When the strontium-nitrogen pair (Sr_Hf–N_O) in ordered Hf0.5Zr0.5O2 (Pc, No. 7) (polar orthorhombic phase, Hf and Zr in alternate (001) planes, charge 0, spin 1/2, on the O site with 2 Hf and 1 Zr at a mean 2.11 Å, about C1 symmetry, nucleus: Sr with 7 O at 2.34 to 2.93 Å and 1 N at 2.70 Å, part of the defect, 2.7 Å from the atom with the most spin) is calculated with r2SCAN on HSE06 geometries, the quadrupole coupling eQVzz/h of ⁸⁷Sr is 82.0 MHz and the net spin on the atom (in its Voronoi cell) is 0.001 electrons.